Calculated properties

When BaHf2O6Pb (#25) (shear strain of +6.75% between the [001] and [010] directions) is calculated with r2SCAN meta-GGA (remark: doubtful), the reciprocal of the direction-averaged inverse hole effective mass is 1.631 m0.
When As6NbO12 (#148) is calculated with vdW-DF2, the DOS within ~0.4 eV of EF is 0.286 states/eV per atom.
We ran HSE06 hybrid DFT on Ir4ScTi2V2Y (#21) ((001) plane strained biaxially by -1.5%) and found that its computed energy band gap is 0.00 eV.
When Mo2Se8VW (#156) is calculated with rVV10 (remark: without LO-TO splitting), the highest optical phonon frequency at Γ is 329 cm⁻¹.
When CuF3 (#12) (shear strain of +3% between the [010] and [001] directions) is calculated with DFT-LDA (remark: doubtful: a missing or small moment may come from starting with too little spin, or none), the maximum spin magnetic moment on a single atom is 0.000 μB.
We ran DFT (PBEsol) on LiSe2Yb (#166) (in the unit cell of LiYbS2) and found that its mean NN distance is 2.635 Å and its average distance from the Se site to its 6 nearest neighbors is 2.662 Å.
When AgGdOSe (#129) ((001) plane strained biaxially by +3%) is calculated with HSE06 hybrid DFT, the maximum spin magnetic moment on a single atom is 6.850 μB.
When Ga6IrSeTe (#189) is calculated with r2SCAN meta-GGA, the enthalpy of formation is -0.13 eV per atom.